Calculated properties

Q: What does DFT-HSE06 give for InBi (P4/nmm) (+1.6% biaxial strain in the (110) plane)?
A: The computed E_gap is 0.00 eV.

Q: What does DFT-r2SCAN give for Sn3PbO8 (Pm, #6) ((001) plane strained biaxially by +2%) (remark: doubtful: two programs disagree under PBEsol)?
A: The computed E_gap is 0.74 eV.

Task: estimate the RS-DDH result for magnesium telluride (MgTe) (P42/mnm, #136) (-0.5% [100] uniaxial strain).
Answer: computed E_gap 3.58 eV
Experiment gives unstrained MgTe (phase not stated) a band gap of 3.49 eV.

Task: estimate the r2SCAN+SOC result for Na2Hg2CaBi2 (R-3m) (+2% biaxial strain in the (0001) plane).
Answer: computed E_gap 0.00 eV

Q: What does MS-B86bl give for Li8Si (I4/mmm, #139)?
A: The computed E_gap is 0.00 eV.

Task: estimate the DFT-r2SCAN result for Ni5Co2Cu4 (Cm, #8).
Answer: computed E_gap 0.00 eV

Task: estimate the DFT-HSE06 result for WPd4 (I4/m, #87).
Answer: computed E_gap 0.00 eV

Q: What does DFT-PBEsol give for Mn2RuC6N6 (P-31m, #162)?
A: The computed E_gap is 1.83 eV.

Q: What does WC give for Ga4N3P (Amm2, #38)?
A: The computed E_gap is 0.00 eV.

Q: What does HSE03 give for WC2 (R-3m, #166) (in the WB2 lattice)?
A: The computed E_gap is 0.00 eV.

Q: What does DFT-PBEsol give for TaNbC2 (P-3m1) (at 12 GPa)?
A: The computed E_gap is 0.00 eV.

Task: estimate the DFT-r2SCAN result for Zr3Pt2NiSi3 (Imm2, #44).
Answer: computed E_gap 1.06 eV

Task: estimate the DSH result for C7H6ClN3O4S2 (P1).
Answer: computed E_gap 6.16 eV

Task: estimate the DFT-PBEsol result for Cd2Sn2SeS3 (I4/mmm, #139).
Answer: computed E_gap 0.00 eV

Task: estimate the GW (G0W0 from PBEsol) result for GaAl4BP6 (Cm, #8) (uniaxially strained by +3% along [010], zero transverse strain).
Answer: computed E_gap 1.76 eV

Q: What does RS-DDH give for C7H7BrN2O (P-1, #2)?
A: The computed E_gap is 4.82 eV.